HSE06 predicts that In_Co^{0} (9-fold site) in trigonal La3Co2In4 in P3 (27-atom supercell, referenced to the pure elements) (remark: doubtful: it includes the strain energy of another functional's geometry) has an E_form of -0.41 eV.
r²SCAN+SOC predicts that Al_Zn (9-fold site) in hexagonal Pt2Zn3Sn2 in P6_3/mmc (1/18 substitution) (remark: doubtful: it includes the strain energy of another functional's geometry) has a substitution energy of -0.57 eV.
HSE06 predicts that monoclinic Hg2Tl4SeO in P2/m has a calculated band-gap energy of 0.00 eV.
BEEF-vdW gives a neutral O interstitial in CrAu5 in Cmmm (24-atom cell, Au-rich) (remark: doubtful: it includes the strain energy of another functional's geometry) an E_form of 1.75 eV.
r2SCAN predicts that the (101) face of tetragonal CaFe2Si2 in I4/mmm (10.8 Å thick layer) has an E_surf of 1.55 J/m^2.
PBEsol gives tetragonal FeNi6Al in P4/mmm a total magnetic moment per atom of 0.66 μ_B/atom.
PBEsol gives tetragonal Sc2VPt9 in P4/mmm a DOS within ~0.4 eV of EF of 0.620 states/eV per atom and a spin polarization near EF of 22.46 %.
HSE06 predicts that V_Pt^{0} in tetragonal Ca2PtPd3Al4 in P-4m2 (40-atom supercell) has a DOS within ~0.4 eV of EF of 0.369 states/eV per atom.
HSE06 predicts that orthorhombic Au6Sn2Bi3Sb in Amm2 has a volume per atom of 24.5 Å³ per atom.
r²SCAN+D3(BJ)+SOC predicts that the (0001) face of hexagonal Ta in P6_3/mmc (9.3 Å thick layer) has a DOS within ~0.2 eV of EF of 1.181 states/eV per atom.
HSE06 gives the (11-20) face of rhombohedral Sc2ZrN2 in R-3m (8.0 Å thick layer) (remark: doubtful: it includes the strain energy of another functional's geometry) an E_surf of 2.12 J/m^2.
PBEsol predicts that tetragonal Nb3Ru7Ir2 in P-4m2 has a DOS within ~0.4 eV of EF of 0.966 states/eV per atom.
MS-B86bl gives monoclinic Y8CoAgAu in Cm a DOS within ~0.4 eV of EF of 0.898 states/eV per atom.
PBEsol predicts that V_As^{0} (site 1 of 4) in rhombohedral ordered In0.5Ga0.5As in R3 (32-atom supercell) (remark: doubtful) has a net spin magnetization integrated over the cell of 0.297 μB and a maximum local spin moment of 0.016 μB.
r²SCAN+D3(BJ)-ATM predicts that a neutral Ti vacancy (12-fold site) in TiW in R3 (32-atom cell, W-rich) (remark: doubtful: it includes the strain energy of another functional's geometry) has an E_form of 3.18 eV.
SevenNet-0 (machine-learned potential) gives the (11-20) face of rhombohedral BaAgF6 in R-3m (7.5 Å thick layer) an E_surf of 0.10 J/m^2.